Calculated properties

Task: estimate the GGA-PBEsol result for ordered ScTiSi0.25Ge0.75 (I4mm, #107).
Answer: cell volume per atom 17.9 Å3/atom

Task: estimate the PET-OMat-S (machine-learned potential) result for VMoSi4 (Cmme).
Answer: K_0 187 GPa

Q: What does SevenNet-l3i5 (machine-learned potential) give for Ti2Ni2GaBi (I-42d, #122)?
A: The K_0 is 109 GPa.

Task: estimate the r2SCAN+SOC result for a (1 1 0)-oriented YScInAl surface (F-43m, #216) (10.0 Å film).
Answer: electron work function 3.47 eV

Q: What does PET-OMat-S (machine-learned potential) give for the point defect In_{Ge} in ordered ZnGe0.5Si0.5N2 (I-4, #82) (1 in 4)?
A: The ΔE_sub is 2.17 eV.

Q: What does r²SCAN give for a (1 1 0)-oriented Ag2Cu7 surface (I4/mmm, #139) (5.8 Å film)?
A: The density of electronic states g(E) within roughly 0.2 eV on either side of the Fermi level is 0.279 states/eV per atom.

Task: estimate the evGW0@PBEsol result for Se substituting for O in Ba2TiSnO6 (Fm-3m) (1 in 24).
Answer: computed largest gap near E_F 4.223 eV and computed E_LUMO − E_HOMO 4.223 eV

Q: What does r²SCAN give for the neutral point defect Vac_{Zr} in Hf2ZrAl (P4/mmm, #123) (32-atom cell, from the pure elements)?
A: The E_f is 2.40 eV.

Q: What does GGA-PBEsol give for a (11-20)-oriented MgBe2P2 surface (P-3m1, #164) (5.4 Å film)?
A: The ionization potential is 5.05 eV.

Task: estimate the HSE result for LaAuZn2Si (C2, #5).
Answer: density of electronic states g(E) within roughly 0.4 eV on either side of the Fermi level 0.293 states/eV per atom

Task: estimate the GGA-PBEsol result for a (11-20)-oriented K2AgAuTe2 surface (P-6m2, #187) (7.0 Å film).
Answer: CBM depth below vacuum 3.07 eV

Q: What does GGA-PBEsol give for Ru3Pt2Ag (Cm)?
A: The cell volume per atom is 14.4 Å3/atom.

Task: estimate the rev-vdW-DF2 result for a (1 0 0)-oriented Pd5Sn surface (C2/m, #12) (12.4 Å film).
Answer: density of electronic states g(E) within roughly 0.2 eV on either side of the Fermi level 0.889 states/eV per atom

Task: estimate the LDA result for a (0 1 0)-oriented Sc2MnFeCGe2 surface (Cm, #8) (7.3 Å film).
Answer: density of electronic states g(E) within roughly 0.2 eV on either side of the Fermi level 0.865 states/eV per atom, near-E_F spin polarization -10.45 % and largest on-site spin moment 2.165 μ_B

Task: estimate the rVV10 result for a 2D sheet of ordered Hf0.75Zr0.25S0.5Se1.5 (Pm, #6) (1 layer) (remark: doubtful).
Answer: CBM effective mass 0.38 mₑ

Task: estimate the HSE result for SbAsP6 (R3).
Answer: polycrystalline shear modulus in the Voigt-Reuss-Hill approximation 21.79 GPa, Hill-averaged Young's modulus 55.15 GPa, single-crystal elastic constant C11 72.08 GPa, single-crystal elastic constant C12 30.79 GPa, single-crystal elastic constant C13 25.38 GPa and single-crystal elastic constant C33 52.09 GPa